{"formula": "amorphous In-Ga-Zn oxide (In:Ga:Zn = 1:1:4)", "case": "O atom (neighbours Ga at 1.87 Å (which has 4 O), Zn at 2.00 Å (4 O), Zn at 2.07 Å (4 O), Zn at 2.15 Å (4 O); 3.15 Å from the defect) at an O vacancy (charge +2; the missing O was bonded to 1 In, 1 Ga and 2 Zn; nearest metals Zn at 2.6 Å, In at 2.6 Å, Ga at 2.7 Å, Zn at 2.8 Å and Ga at 3.2 Å)", "xc": "r²SCAN ΔSCF", "remark": "not checked against measurements; a learned potential made the glass; without the cell's charged background, about 0.2 eV higher per unit of positive charge", "core-level O 1s binding-energy shift (relative to its element's mean in the defect-free film) [eV]": 0.69}
{"formula": "amorphous HfO2 on monolayer MoS2", "case": "O atom (bonded to 2 Hf at 1.91 to 1.97 Å with an angle of 122°; 2.3 Å from the defect's centre; 1.2 Å into the amorphous HfO2 from the interface) at an O vacancy (charge +2; 3.1 Å into the amorphous HfO2 from the interface) in a stack", "xc": "r²SCAN ΔSCF on HSE06+D3(BJ) geometries", "remark": "atoms' shifts narrowly missed their lab check; one small model of the interface", "core-level O 1s binding-energy shift (relative to the mean line inside the amorphous HfO2 without the defect) [eV]": -0.03}
{"formula": "a-InGaZnO (In:Ga:Zn = 1:4:1)", "case": "O atom (neighbours Ga at 1.83 Å (which has 5 O), Zn at 1.83 Å (4 O), Ga at 1.92 Å (3 O); 2.42 Å from the defect) at an O vacancy holding one H (charge -1; as H on metal; the missing O was bonded to 2 Ga and 1 Zn; nearest metals Ga at 1.5 Å, Ga at 1.5 Å, Zn at 2.1 Å, Zn at 3.5 Å and Zn at 3.6 Å)", "xc": "r²SCAN ΔSCF", "remark": "not checked against measurements; a learned potential made the glass; metals trap two of the electrons, and in HSE06 such forms are almost never as stable as charge +1; without the cell's charged background, about 0.2 eV higher per unit of positive charge", "core-level O 1s binding-energy shift (relative to its element's mean in the defect-free film) [eV]": -0.51}
{"formula": "SiO2 on Si(001) under 1.5% biaxial tensile strain", "case": "O atom (bonded to 2 Si at 1.60 to 1.62 Å with an angle of 149°; 4.3 Å from the defect's centre; 4.2 Å into the amorphous SiO2 from the other interface) at interstitial H (charge -1; 5.3 Å into the amorphous SiO2 from the interface) in a stack", "xc": "r²SCAN ΔSCF on HSE06 geometries", "remark": "atoms' shifts narrowly missed their lab check; one small model of the interface", "core-level O 1s binding-energy shift (relative to the mean line inside the amorphous SiO2 without the defect) [eV]": -0.78}
{"formula": "monoclinic ZrO2", "sg": "P21/c", "case": "Sc on Zr's site next to Ta on Zr's site, charge 0, atom: O with 1 Ta at 2.04 Å, 2 Zr at 2.16 to 2.27 Å and 1 Sc at 2.39 Å, 2.0 Å from the defect", "xc": "HSE06 ΔSCF on r²SCAN geometries", "remark": "such values missed their lab check", "core-level O 1s binding-energy shift (relative to the same site in the perfect crystal) [eV]": 0.05, "core-level O 1s binding-energy shift (relative to the mean over O's sites in the perfect crystal) [eV]": 0.30}
{"formula": "amorphous SiO2 between W(110) electrodes with 1.8 more O per nm²", "case": "O atom (bonded to 1 Si at 1.66 Å and 3 W at 2.12 to 2.34 Å; 2.8 Å from the defect's centre; 1.5 Å outside the electrode's outer plane) at interstitial O (1.2 Å outside the electrode's outer plane) in a stack", "xc": "PBEsol ΔSCF on r²SCAN geometries", "remark": "atoms' shifts narrowly missed their lab check; one small model of the interface; the stack has a lower, rebuilt form", "core-level O 1s binding-energy shift (relative to the same atom without the defect) [eV]": -0.12, "initial-state part of the O 1s shift (relative to the same atom without the defect) [eV]": -0.14, "final-state (screening) part of the O 1s shift (relative to the same atom without the defect) [eV]": 0.02}
{"formula": "SiO2 on the polar faces of Al0.25Ga0.75N", "case": "added O atom (bonded to 1 Al at 1.80 Å and 2 Ga at 1.90 to 1.92 Å; 1.1 Å into the Al0.25Ga0.75N from the interface at the N face (000-1) of Al0.25Ga0.75N) at an N dangling bond (backed by two Ga and one Al) with O in place of the N (charge 0; 1.1 Å into the Al0.25Ga0.75N from the interface at the N face (000-1) of Al0.25Ga0.75N) in a stack", "xc": "PBEsol ΔSCF on HSE06 geometries", "remark": "atoms' shifts narrowly missed their lab check; one small model of the interface; includes this model's interface dipole", "core-level O 1s binding-energy shift (relative to the mean line inside the amorphous SiO2 without the defect) [eV]": -0.22, "initial-state part of the O 1s shift (relative to the mean line inside the amorphous SiO2 without the defect) [eV]": 1.11, "final-state (screening) part of the O 1s shift (relative to the mean line inside the amorphous SiO2 without the defect) [eV]": -1.33}
{"formula": "bare zinc-blende ZnS(110)", "case": "O atom (bonded to H and C; donating an H bond to S) of intact adsorbed acetic acid, coverage 0.82 per nm²", "xc": "HSE06 ΔSCF on r²SCAN+rVV10 geometries", "remark": "not checked against measurements", "core-level O 1s binding-energy shift (relative to O bonded to H and C in gaseous AcOH) [eV]": -0.71}
{"formula": "amorphous Hf0.5Zr0.5O2 on amorphous SiO2", "case": "O atom (bonded to 2 Zr at 2.05 to 2.15 Å and 1 Hf at 2.21 Å; 1.5 Å from the defect's centre; 3.2 Å into the amorphous Hf0.5Zr0.5O2 from the interface) at an O vacancy (charge +2; 2.7 Å into the amorphous Hf0.5Zr0.5O2 from the interface) in a stack", "xc": "PBEsol ΔSCF on HSE06 geometries", "remark": "atoms' shifts narrowly missed their lab check; one small model of the interface; includes a wider rearrangement of the stack; atoms move off their sites", "core-level O 1s binding-energy shift (relative to the mean line inside the amorphous Hf0.5Zr0.5O2 without the defect) [eV]": 0.39, "initial-state part of the O 1s shift (relative to the mean line inside the amorphous Hf0.5Zr0.5O2 without the defect) [eV]": 0.45, "final-state (screening) part of the O 1s shift (relative to the mean line inside the amorphous Hf0.5Zr0.5O2 without the defect) [eV]": -0.06}
{"formula": "amorphous In-Zn oxide (In:Zn = 2:1)", "case": "O atom (neighbours In at 2.04 Å (which has 6 O), In at 2.08 Å (5 O), In at 2.23 Å (3 O); 2.43 Å from the defect) at an O vacancy with one H 2.8 Å away (charge -1; as H on metal; the missing O was bonded to 3 In; the metals nearest to the vacant site are In at 1.4 Å, Zn at 2.0 Å, Zn at 2.4 Å, In at 2.5 Å and Zn at 3.2 Å)", "xc": "r²SCAN ΔSCF", "remark": "not checked against measurements; a learned potential made the glass; the structure isn't a minimum in HSE06; it may ionize in a larger cell; metals trap two of the electrons, and in HSE06 such forms are almost never as stable as charge +1; without the cell's charged background, about 0.2 eV higher per unit of positive charge", "core-level O 1s binding-energy shift (relative to its element's mean in the defect-free film) [eV]": -0.19}
{"formula": "monoclinic HfO2(001) film on an amorphous SiO2 substrate", "case": "O atom (bonded to 2 Si at 1.62 to 1.65 Å with an angle of 132°; 2.6 Å from the defect's centre; 6.3 Å into the amorphous SiO2 from the interface) at an O vacancy (charge 0; 4.9 Å into the amorphous SiO2 from the interface) in a stack", "xc": "PBEsol ΔSCF on HSE06 geometries", "remark": "atoms' shifts narrowly missed their lab check; one small model of the interface; includes this model's interface dipole", "core-level O 1s binding-energy shift (relative to the mean line inside the monoclinic HfO2 without the defect) [eV]": 1.55, "initial-state part of the O 1s shift (relative to the mean line inside the monoclinic HfO2 without the defect) [eV]": 0.11, "final-state (screening) part of the O 1s shift (relative to the mean line inside the monoclinic HfO2 without the defect) [eV]": 1.44}
{"formula": "clean β-Si3N4(0001) slab", "case": "O atom (in C12H9Co2O6; bonded to C, and to Si of the surface; O-C 1.32 Å, O-surface Si 1.69 Å; one of 2 alike) of reacted dicobalt hexacarbonyl tert-butylacetylene (split into C12H9Co2O6 (on N and Si) and H (on N)), coverage 0.67 per nm²", "xc": "PBEsol ΔSCF on r²SCAN+rVV10 geometries", "remark": "not checked against measurements; the surface is metastable, as it has a lower form; other products may be lower", "core-level O 1s binding-energy shift (relative to O bonded to C in gaseous CCTBA) [eV]": -1.64}
{"formula": "a-InGaZnO (In:Ga:Zn = 10:1:1)", "case": "O atom (neighbours Zn at 1.88 Å (which has 4 O), In at 2.08 Å (6 O), Zn at 2.11 Å (5 O), In at 2.40 Å (6 O); 2.57 Å from the defect) at interstitial H (charge -1; as H on metal; nearest metals Zn at 1.8 Å, In at 1.9 Å, In at 2.9 Å, In at 3.3 Å and In at 3.4 Å)", "xc": "r²SCAN ΔSCF", "remark": "not checked against measurements; a learned potential made the glass; the structure isn't a minimum in HSE06; usually not the lowest form at this charge; without the cell's charged background, about 0.2 eV higher per unit of positive charge", "core-level O 1s binding-energy shift (relative to its element's mean in the defect-free film) [eV]": -0.62}
{"formula": "amorphous ternary oxide containing gallium and zinc in a mole ratio of 5 to 1", "case": "O atom (neighbours Ga at 1.83 Å (which has 4 O), Ga at 1.83 Å (4 O), Ga at 1.98 Å (5 O)), defect-free, quenched sample 7", "xc": "LAK ΔSCF on r²SCAN geometries", "remark": "not checked against measurements; a learned potential made the glass", "core-level O 1s binding-energy shift (relative to its element's mean in the defect-free film) [eV]": 0.34}
{"formula": "amorphous HfO2 on amorphous In2O3", "case": "O atom (bonded to 4 Hf at 2.05 to 2.64 Å; 3.0 Å from the defect's centre; 5.6 Å into the amorphous HfO2 from the other interface) at an O vacancy with added F (charge +1; 5.5 Å into the amorphous HfO2 from the interface) in a stack", "xc": "PBEsol ΔSCF on HSE06 geometries", "remark": "atoms' shifts narrowly missed their lab check; one small model of the interface; includes this model's interface dipole", "core-level O 1s binding-energy shift (relative to the mean line inside the amorphous In2O3 without the defect) [eV]": 0.25, "initial-state part of the O 1s shift (relative to the mean line inside the amorphous In2O3 without the defect) [eV]": -0.14, "final-state (screening) part of the O 1s shift (relative to the mean line inside the amorphous In2O3 without the defect) [eV]": 0.39}
{"formula": "a-Al2O3 on a-InGaZnO4", "case": "O atom (bonded to 1 S at 1.62 Å and 2 Al at 1.81 to 1.95 Å; bonded to the added S; 3.8 Å into the amorphous Al2O3 from the interface) at an O vacancy with added S (charge +4; 5.3 Å into the amorphous Al2O3 from the interface) in a stack", "xc": "r²SCAN ΔSCF on HSE06 geometries", "remark": "atoms' shifts narrowly missed their lab check; one small model of the interface; includes a wider rearrangement of the stack; atoms move off their sites; a final state kept from drawing electrons into an empty level", "core-level O 1s binding-energy shift (relative to the same atom without the defect) [eV]": 3.62}
{"formula": "clean (0001)-oriented α-Al2O3 surface", "case": "O atom (in C11H10Co2O5; bonded to C; one of 5 alike) of the adsorbed product of the step CCTBA → CO* + C11H10Co2O5* (CCTBA dissociates at its Co-C bond), coverage 0.73 per nm²", "xc": "r²SCAN ΔSCF on r²SCAN+rVV10 geometries", "remark": "not checked against measurements; the product may have lower forms; less sure, as electrons probably drifted into a level that the hole pulls down", "core-level O 1s binding-energy shift (relative to O bonded to C in gaseous CCTBA) [eV]": -1.24, "final-state (screening) part of the O 1s shift (relative to O bonded to C in gaseous CCTBA) [eV]": -0.96}
{"formula": "amorphous In-Zn oxide (In:Zn = 1:2)", "case": "O atom (neighbours In at 2.10 Å (which has 6 O), In at 2.16 Å (5 O), In at 2.17 Å (6 O); 3.9 Å from the defect) at an O vacancy holding one H (charge -1; as H on metal; the missing O was bonded to 1 In and 3 Zn; nearest metals Zn at 1.9 Å, Zn at 2.1 Å, In at 2.3 Å, Zn at 2.4 Å and Zn at 2.8 Å)", "xc": "r²SCAN ΔSCF", "remark": "not checked against measurements; a learned potential made the glass; it may ionize in a larger cell; metals trap two of the electrons, and in HSE06 such forms are almost never as stable as charge +1; without the cell's charged background, about 0.2 eV higher per unit of positive charge", "core-level O 1s binding-energy shift (relative to its element's mean in the defect-free film) [eV]": -0.55}
{"formula": "Al2O3/As-terminated In0.5Ga0.5As(001)", "case": "O atom (bonded to 3 Al at 1.84 to 1.89 Å; 2.5 Å from the defect's centre; 3.4 Å into the amorphous Al2O3 from the interface) at an O vacancy (charge 0; 1.0 Å into the amorphous Al2O3 from the interface) in a stack", "xc": "r²SCAN ΔSCF on HSE06 geometries", "remark": "atoms' shifts narrowly missed their lab check; one small model of the interface; the alloy is an ordered stand-in; includes a wider rearrangement of the stack", "core-level O 1s binding-energy shift (relative to the mean line inside the amorphous Al2O3 without the defect) [eV]": 0.29}
{"formula": "amorphous In-Ga-Zn oxide (In:Ga:Zn = 1:1:2)", "case": "O atom (neighbours Ga at 1.86 Å (which has 4 O), In at 2.07 Å (6 O), In at 2.09 Å (5 O)), defect-free, quenched sample 8", "xc": "LAK ΔSCF on r²SCAN geometries", "remark": "not checked against measurements; a learned potential made the glass", "core-level O 1s binding-energy shift (relative to its element's mean in the defect-free film) [eV]": 0.23}
{"formula": "amorphous ternary oxide containing indium and zinc in a mole ratio of 1 to 3", "case": "O atom (neighbours Zn at 1.97 Å (which has 4 O), Zn at 1.98 Å (3 O), Zn at 2.07 Å (4 O), In at 2.31 Å (5 O); 2.62 Å from the defect) at an O vacancy holding one H (charge +1; as H on metal; the missing O was bonded to 2 In and 2 Zn; nearest metals Zn at 1.9 Å, Zn at 2.2 Å, In at 2.4 Å, In at 2.4 Å and Zn at 3.1 Å)", "xc": "HSE06 ΔSCF on r²SCAN geometries", "remark": "not checked against measurements; a learned potential made the glass; without the cell's charged background, about 0.2 eV higher per unit of positive charge", "core-level O 1s binding-energy shift (relative to its element's mean in the defect-free film) [eV]": 0.48}
{"formula": "a-InGaZnO (In:Ga:Zn = 1:3:6)", "case": "O atom (neighbours Ga at 1.95 Å (which has 5 O), In at 2.10 Å (5 O), Zn at 2.13 Å (4 O), Zn at 2.13 Å (4 O); 3.1 Å from the defect) at an O vacancy holding one H (charge +1; as H on metal; the missing O was bonded to 3 In and 1 Zn; nearest metals In at 2.2 Å, In at 2.5 Å, Zn at 2.5 Å, In at 2.5 Å and In at 3.0 Å)", "xc": "HSE06 ΔSCF on r²SCAN geometries", "remark": "not checked against measurements; a learned potential made the glass; without the cell's charged background, about 0.2 eV higher per unit of positive charge", "core-level O 1s binding-energy shift (relative to its element's mean in the defect-free film) [eV]": 0.29}
{"formula": "a-Al2O3 on a-SiO2", "case": "O atom (bonded to 1 Si at 1.60 Å and 1 Al at 1.74 Å with an angle of 134°; 2.5 Å from the defect's centre; 1.2 Å into the amorphous SiO2 from the interface) at an O vacancy with added H (charge +1; 1.1 Å into the amorphous Al2O3 from the interface) in a stack", "xc": "HSE06 ΔSCF", "remark": "atoms' shifts narrowly missed their lab check; one small model of the interface", "core-level O 1s binding-energy shift (relative to the same atom without the defect) [eV]": 0.73}
{"formula": "bare Ir(111)", "case": "O atom (in C3NiO3; bonded to C; O-C 1.16 Å; one of 2 alike) of the adsorbed product of the step Ni(CO)4 → Ni(CO)3* + CO*, coverage 0.98 per nm²", "xc": "RPBE ΔSCF on r²SCAN+rVV10 geometries", "remark": "not checked against measurements; the product may have lower forms", "core-level O 1s binding-energy shift (relative to O bonded to C in gaseous Ni(CO)4, after adding the adsorbate-free surface's work function) [eV]": -3.44}